Computed values

Mg₂ZnAl₂ (C2/c, No. 15) by r²SCAN -> width of hyperbolic range 0.00 eV, mean interband ε2 from 800 to 2500 nm 81
EuSi₆ (Cmcm, No. 63) by r²SCAN -> log moment slope with log volume 0.07, hydrostatic bulk modulus 82.5 GPa
Zr2IrSi2 (P4/mbm) by r²SCAN -> shear modulus 111 GPa, Young's modulus 277 GPa, Poisson ratio 0.25, density 8.61 g/cm³, hydrostatic bulk modulus 185 GPa, universal anisotropy index 0.24
Y2RhIr3P4 (P-4m2) by r²SCAN -> absorption of a small sphere in water (400 to 700 nm) 13 μm²/μm³, absorption of a small sphere in water (700 to 1350 nm) 7.0 μm²/μm³
BaSr2PbCl8 (Pmmm) by r2SCAN+rVV10 -> formation energy -2.57 eV per atom
Y3AlGe2 (Pnma) by r²SCAN -> formation energy -0.81 eV per atom
EuPd₃B (Pm-3m, No. 221) by r²SCAN -> mean Bader charge (Eu) 1.40 e, mean Bader charge (Pd) -0.45 e, mean Bader charge (B) -0.06 e
CsAgI₂ (I4/mcm, No. 140) by r2SCAN shifted to the HSE06 gap+SOC -> refractive index at 589 nm (across c) 2.05, refractive index at 589 nm (along c) 2.16
K₅O₂Cl (I4/mcm, No. 140) by r²SCAN -> mean Bader charge (K) 0.78 e, mean Bader charge (O) -1.51 e, mean Bader charge (Cl) -0.88 e
C₄H₆LiN₃O₆ (P-1, No. 2) by r2SCAN+rVV10 -> electrons per atom (filled shells, C 2p) 2.3, band centre from the valence band top (filled shells, C 2p) -5.51 eV, electrons per atom (filled shells, O 2p) 4.8, band centre from the valence band top (filled shells, O 2p) -2.78 eV, electrons per atom (filled shells, N 2p) 3.3, band centre from the valence band top (filled shells, N 2p) -4.15 eV
vacancy-ordered double perovskite cesium hexabromopalladate(IV) (Fm-3m, No. 225) by r2SCAN+rVV10 shifted to the HSE06 gap -> refractive index at long wavelengths 2.26, electronic permittivity 5.13, refractive index at 589 nm 3.13, onset of direct absorption at 1 per μm 2.06 eV, theoretical onset above band gap 0.56 eV, onset of direct absorption at 10 per μm 2.22 eV
indium oxychloride (InOCl) (Pmmn, No. 59) by r2SCAN+rVV10 -> shear modulus 24.4 GPa, Young's modulus 60.3 GPa, Poisson ratio 0.23, density 4.75 g/cm³, hydrostatic bulk modulus 25.4 GPa, universal anisotropy index 3.6 [observed: density = 4.64 g/cm³]